{"compound": "GeSi2N4", "space_group": "P21/m", "system": "+1.6% biaxial strain in the (001) plane, other dimensions held", "method": "PET-MAD-S 1.6 (machine-learned potential)", "strain energy [meV/atom]": 9.053, "mean in-plane stress σ∥ (positive = tensile) [GPa]": 7.936}
{"compound": "LiBGeO4", "space_group": "I-4, no. 82", "system": "shear strain of +1.5% between the [110] and [001] directions", "method": "GGA-PBE", "strain energy [meV/atom]": 0.535, "shear stress τ [GPa]": 1.109}
{"compound": "ordered Ga0.2Al0.8P", "space_group": "Imm2, no. 44", "system": "-1% uniaxial deformation along [010]", "method": "GFN1-xTB (tight binding)", "strain energy [meV/atom]": 0.693, "uniaxial stress (+ tensile, − compressive) [GPa]": -1.051}
{"compound": "Ta2NbN3", "space_group": "P-6, no. 174", "system": "(10-10) plane strained biaxially by +2%", "method": "GGA-PBEsol", "strain energy [meV/atom]": 16.70, "mean in-plane stress σ∥ (positive = tensile) [GPa]": 11.99}
{"compound": "ordered In0.5Ga0.5N", "space_group": "P3m1, no. 156", "system": "+1% [0001] uniaxial strain, lateral dimensions fixed", "method": "PET-OMAD-S (machine-learned potential)", "strain energy [meV/atom]": 1.245, "uniaxial stress (+ tensile, − compressive) [GPa]": 2.964}
{"compound": "hcp Co", "space_group": "P63/mmc", "system": "-2% biaxial strain in the (0001) plane", "method": "MEAM (force field)", "strain energy [meV/atom]": 11.04, "mean in-plane stress σ∥ (positive = tensile) [GPa]": -8.337}
{"compound": "Na2TeO3", "space_group": "Pma2, no. 28", "system": "+0.75% uniaxial deformation along [100]", "method": "PET-OMAD-S (machine-learned potential)", "strain energy [meV/atom]": 0.228, "uniaxial stress (+ tensile, − compressive) [GPa]": 0.620}
{"compound": "InSb", "space_group": "Immm", "system": "-1.5% biaxial strain in the (100) plane, other dimensions held", "method": "PET-OMAD-S (machine-learned potential)", "strain energy [meV/atom]": 4.737, "mean in-plane stress σ∥ (positive = tensile) [GPa]": -1.972}